compound & space group & case & method & remark & result & experiment \\
\hline
kotulskite (PdTe) & P6$_{3}$/mmc & I dopant on a Te site (I$_\text{Te}$), 1 in 16 & DFT (LDA) & doubtful: it includes the strain energy of another functional's geometry & substitution energy E$_{sub}$ 0.26 eV & - \\
Co2Si & Pnma & - & hybrid DFT (HSE06) & - & electronic DOS in a window of about ±0.4 eV centered on the Fermi energy 0.194 states/eV per atom; spin polarization near the Fermi level -1.06 %; maximum spin magnetic moment on a single atom 1.827 μ_B & - \\
W2Mo3S2Se8 & Cm & sheet, 1 layer & r²SCAN+D3(BJ)-ATM & - & formation energy per atom -0.70 eV/atom & - \\
Nb$_{3}$Ti & Fm$\bar{3}$m & - & MACE-MPA-0 (machine-learned potential) & - & Hill shear modulus 6.60 GPa; polycrystalline Young's modulus (Hill) 19.47 GPa; single-crystal elastic constant C11 170.4 GPa; single-crystal elastic constant C12 114.9 GPa; single-crystal elastic constant C44 0.94 GPa; ν$_{H}$ 0.476 & Ti0.25Nb0.75 (alloy, Im-3m): Young's modulus = 104 GPa (298 K, dynamic impact) \\
Al$_{4}$CuMo & P4/mmm & Fe dopant on a Cu site (Fe$_\text{Cu}$), 1 in 4 & WC & - & electronic DOS in a window of about ±0.4 eV centered on the Fermi energy 0.613 states/eV per atom; spin polarization near the Fermi level -13.01 %; net spin magnetization integrated over the cell 1.753 μ_B; maximum spin magnetic moment on a single atom 1.418 μ_B & - \\
S$_{4}$Se$_{2}$Sn$_{3}$ & - & neutral Se vacancy (V$_\text{Se}$) in a sheet, 36-atom cell & MS-PBEl & doubtful & net spin magnetization integrated over the cell 0.500 μ_B; maximum spin magnetic moment on a single atom 0.034 μ_B & - \\
Rh$_{4}$Sr$_{3}$Zn$_{2}$ (001) surface & C2/m & 8.3 Å film & DFT (PBEsol) & - & electronic DOS in a window of about ±0.2 eV centered on the Fermi energy 1.013 states/eV per atom & - \\
Al$_{2}$Fe$_{5}$Si & Fmmm & Ge dopant on an Al site (Ge$_\text{Al}$), 1 in 8 & DFT (PBEsol) & - & unit cell dimension a 5.554 Å; lattice parameter b 5.560 Å; lattice constant c 11.22 Å; doped-site bond distance d$_{avg}$, averaged over the 14 nearest neighbours 2.602 Å; relative change in mean atomic volume 0.091 % & - \\
CoNi$_{4}$ (110) surface & I4/m & 11.6 Å film & r²SCAN+rVV10 & doubtful: it includes the strain energy of another functional's geometry & specific surface energy 3.03 J/m² & - \\
CN$_{3}$Ti$_{4}$ & Cmmm & - & PBEsol+U & - & electronic DOS in a window of about ±0.4 eV centered on the Fermi energy 0.355 states/eV per atom & - \\
Ir$_{2}$Mo (100) surface & Pnma & 7.1 Å film & HSEsol & - & electronic DOS in a window of about ±0.2 eV centered on the Fermi energy 0.768 states/eV per atom & - \\
L12 Pd$_{3}$V & - & Ge dopant on a Pd site (Ge$_\text{Pd}$), 1 in 24 & MACE-MPA-0 (machine-learned potential) & - & substitution energy E$_{sub}$ 0.03 eV & - \\